Computed values

With DFT-PBE, we obtain for ordered AlP0.5As0.5 (P3m1) an effective mass of electrons of 0.38 m₀.
With SCAN, we obtain for CaCO3 (Pnma) ((001) plane strained biaxially by +2.4%) an effective mass of electrons of 1.40 m₀.
Calculations on InGaAl2O6 (R32) (R32 order with 100% unlike pairs) with mBJ yield an effective mass of electrons of 0.37 m₀.
With DFT-PBEsol, we obtain for ordered InGa0.5Al0.5O3 (Cm) an effective mass of electrons of 0.23 m₀.
With DFT-PBEsol, we obtain for Rb2Au2Hf2PN3 (Fmm2) (remark: doubtful) an effective mass of electrons of 0.32 m₀.
With DFT-PBE, we obtain for ordered Ba0.5Ca0.5ZrO3 (Amm2) an effective mass of electrons of 0.78 m₀.
Calculations on Sr2ScS3F (I4mm) (pressure: 1.5 GPa) with DFT-PBE (remark: doubtful) yield an effective mass of electrons of 0.38 m₀.
With DFT-r2SCAN, we obtain for HfTi2SiO8 (Pmmm) (pressure: 7.5 GPa) an effective mass of electrons of 1.06 m₀.